Simulation summary

ordered InTe₀.₅Se₀.₅, 2D sheet | PBE (remark: doubtful) | E_vac − E_CBM: 4.3 eV
HfSn3Se6S2, sheet, -1.5% biaxial strain in its plane | PBE0@PBE | E_vac − E_CBM: 5.2 eV
MoS₃Se₃W₂, 2D sheet, -1.2% uniaxial strain in its plane, at right angles to a shortest lattice vector | HSE06@PBE (remark: doubtful) | E_vac − E_CBM: 3.1 eV
BiS₃Sb, 2D sheet | r2SCAN+SOC (remark: doubtful) | E_vac − E_CBM: 5.3 eV
Ge₃O₉Sb₂, 2D sheet, +1% uniaxial strain in its plane, at right angles to a shortest lattice vector | PBE0@PBE | E_vac − E_CBM: 1.4 eV
W2Te3S, sheet, +1.5% biaxial strain in its plane | LDA (remark: doubtful) | E_vac − E_CBM: 4.2 eV
VCrCl6, sheet, +1% uniaxial strain in its plane, at right angles to a shortest lattice vector, other dimensions held | PBE (remark: doubtful: a control may not isolate what it is meant to, or may not be quite as described) | E_vac − E_CBM: 5.9 eV
ordered GaSe₀.₅S₀.₅, 2D sheet | RPBE (remark: doubtful) | E_vac − E_CBM: 4.0 eV
tungsten(IV) oxide (WO₂), 2D sheet | PBE | E_vac − E_CBM: 5.0 eV
InBr, sheet | PW91 | E_vac − E_CBM: 2.6 eV
GaInSeTe, 2D sheet | PBEsol (remark: doubtful) | E_vac − E_CBM: 3.7 eV
GeS2, sheet, +1.6% biaxial strain in its plane | SCAN | E_vac − E_CBM: 4.4 eV
germanium monotelluride (GeTe), 2D sheet, -1% biaxial strain in its plane | rSCAN | E_vac − E_CBM: 3.4 eV
Ga₂In₂SSeTe₂, 2D sheet | PBEsol+D3(BJ) (remark: doubtful) | E_vac − E_CBM: 4.0 eV
ZnH2O2, sheet | rSCAN | E_vac − E_CBM: 1.2 eV
GeBi2Te4, sheet | PBE | E_vac − E_CBM: 4.1 eV